First-principles data

Task: estimate the r2SCAN+U result for Cs2RbUCl6 (Pmmn).
Answer: saturation magnetization 0.085 T

Q: What does r2SCAN+U give for Ni3Fe2V(PO4)6 (R3)?
A: The saturation magnetization is 0.14 T and the spin polarization at the Fermi level is 100 %.